{"formula": "tetragonal Ba2NbSnO6", "sg": "P4/mmm", "xc": "DFT-PBE", "remark": "doubtful", "DOS near EF (about ±0.2 eV) [states/eV per atom]": 0.193}
{"formula": "hexagonal Rb4PCl", "sg": "P-6m2", "case": "lattice fixed to that of Cs4PCl", "xc": "optB86b-vdW", "remark": "doubtful", "DOS near EF (about ±0.2 eV) [states/eV per atom]": 0.073}
{"formula": "alpha-WC", "case": "strained +3.6% in shear between [1-100] and [11-20]", "xc": "WC", "DOS near EF (about ±0.2 eV) [states/eV per atom]": 0.144, "strain energy [meV/atom]": 9.798, "stress in shear [GPa]": 8.703}
{"formula": "TiTe2", "case": "two-dimensional (2D) nanosheet", "xc": "PW91", "DOS near EF (about ±0.2 eV) [states/eV per atom]": 0.480}
{"formula": "rhombohedral MnTi2HfO6", "sg": "R3", "xc": "DFT-PBEsol", "remark": "doubtful", "DOS near EF (about ±0.2 eV) [states/eV per atom]": 0.273, "near-EF spin polarization [%]": -94.79, "largest local magnetic moment (spin contribution) [Bohr magnetons]": 4.089}
{"formula": "monoclinic FeCo2", "sg": "C2/m", "case": "(001)-plane biaxial strain: +1.5%", "xc": "DFT-PBEsol", "DOS near EF (about ±0.2 eV) [states/eV per atom]": 1.031, "near-EF spin polarization [%]": -60.88, "largest local magnetic moment (spin contribution) [Bohr magnetons]": 2.481, "strain energy [meV/atom]": 3.933, "average in-plane stress (σxx + σyy)/2 (tensile > 0) [GPa]": 3.904}
{"formula": "IrPdSi2", "sg": "Pmn21", "case": "+3% biaxial strain in the (001) plane, other dimensions held", "xc": "DFT (r2SCAN)", "DOS near EF (about ±0.2 eV) [states/eV per atom]": 0.166, "strain energy [meV/atom]": 34.81, "average in-plane stress (σxx + σyy)/2 (tensile > 0) [GPa]": 11.90}
{"formula": "rhombohedral Ti5Al2C3", "sg": "R-3m", "case": "+3% biaxial strain in (0001), no Poisson relaxation", "xc": "DFT-PBEsol", "DOS near EF (about ±0.2 eV) [states/eV per atom]": 0.309}
{"formula": "hexagonal TiN", "sg": "P63/mmc", "case": "lattice fixed to that of HfN", "xc": "DFT-PBE", "DOS near EF (about ±0.2 eV) [states/eV per atom]": 0.493}
{"formula": "monoclinic Co4HfZrSi4", "sg": "C2/m", "case": "(001)-plane biaxial strain: -2.4%", "xc": "PBE+rVV10L", "DOS near EF (about ±0.2 eV) [states/eV per atom]": 0.525}
{"formula": "bct Sn", "sg": "I4/mmm", "xc": "DFT (r2SCAN)", "DOS near EF (about ±0.2 eV) [states/eV per atom]": 0.516, "average electron speed at the Fermi level [10⁵ m/s]": 16.09, "elastic stiffness coefficient c11 [GPa]": 55.06, "elastic stiffness coefficient c12 [GPa]": 61.37, "elastic stiffness coefficient c13 [GPa]": 49.00, "elastic stiffness coefficient c33 [GPa]": 52.03}
{"formula": "Be", "sg": "P63/mmc", "xc": "rSCAN", "DOS near EF (about ±0.2 eV) [states/eV per atom]": 0.053}